Crystal  Space group  Case  Theory  Remark  Result
SiC  P63mc  cleavage through a sheet of interstitial H in the (0001) plane, 4H polytype, 6.1 H per nm² or 1 per 2 primitive cells of the plane, neutral cell, cut between atomic planes 1.89 Å apart, with Si outermost on one side and C on the other, with H on the relaxed surface after cleaving, on the side cut with C outermost  r²SCAN  -  H Bader charge 0.04 e; minimum H-C distance 1.099 angstrom; height h_H above the highest host surface atom 1.10 angstrom; H magnetic moment 0.00 μB
N4 Si3  P63/m, hexagonal  brittle cleavage on a (10-10) plane containing an interstitial hydrogen layer, β-Si3N4-type structure, 9.06 H per nm² or 2 per primitive cell of the plane, neutral cell, cut between atomic planes 1.24 Å apart, with Si outermost on both sides, with H in the crystal before cleaving  r²SCAN  -  H Bader charge -0.01 e; minimum H-H distance 0.733 angstrom; elongation along the sheet normal 0.05 angstrom
an extra H atom in amorphous Ta50C25N25  -  in one cell, at the highest saddle of the easiest endless path, with nearby atoms Ta 1.80, Ta 1.84, C 1.85, Ta 2.19, Ta 2.25 Å away  r²SCAN  a learned potential made the glass  q_Bader(H) -0.48 e; partial atomic volume Ω_H (rough estimate) 1.9 Å³; maximum host-atom displacement (C atom) 0.16 angstrom
Ir  Fm-3m, cubic  brittle cleavage on a (111) plane containing an interstitial hydrogen layer, 5.21 H atoms/nm² (1 per 3 primitive in-plane cells), charge-neutral supercell, cleavage plane between atomic layers 2.22 Å apart, H in the crystal prior to cleavage  r²SCAN  -  H Bader charge -0.01 e; minimum H-Ir distance 1.956 angstrom; elongation along the sheet normal 0.07 angstrom